Computed values

At the r2SCAN+rVV10 level, BaTiO3 (100) (Amm2) covered by TaN (11-20) (P-62m) shows an interface dipole of 0.51 eV.
At the r2SCAN with HSE06 band edges level, a C atom occupying a Ti lattice site (C_Ti) in rutile (titanium dioxide) shows a transition level above valence band (+4/0) of 0.70 eV and a transition level below conduction band (+4/0) of 2.68 eV.
According to HSE06 with spin–orbit coupling, negative charge carriers (e⁻) in CaSb4Te7 [P-3m1] has a highest power factor over relaxation time (with a coefficient of at least 100 microvolt per K, 600 K) of 2.6 ×10¹⁰ W/(m K² s).
At the r2SCAN+rVV10 with HSE06 band edges level, the IrSb3 (110) (Im-3)/BP (110) (F-43m) heterointerface shows a valence offset (film less substrate) of 0.96 eV and a conduction offset (film less substrate) of -0.29 eV.
At the r2SCAN with HSE06 band edges level, a S atom occupying a F lattice site (S_F) in platinum tetrafluoride [Fdd2] (Wyck. 16b, frac. coords. 0.12 0.09 0.26) shows a unpaired electrons (charge -1) of 2.
According to r2SCAN, recoil-free γ-ray resonance absorption by gold-197 in AuMn4GeN2 [P-6m2] has a quadrupole splitting (Au) of -0.84 mm/s, a field gradient Vzz (Au) of -7.36 ×10²¹ V/m² and a field gradient's asymmetry (Au) of 0.71.
At the r2SCAN level, Ca2SrBa [Cm] shows a states at Fermi level of 0.60 per eV per atom and an unenhanced Sommerfeld coefficient of 5.64 mJ/(mol K²).
At the r2SCAN level, recoil-free γ-ray resonance absorption by gold-197 in In2Au2Ag [P4/mbm] shows a quadrupole splitting (Au) of 0.91 mm/s, a field gradient Vzz (Au) of 8.18 ×10²¹ V/m² and a field gradient's asymmetry (Au) of 0.57.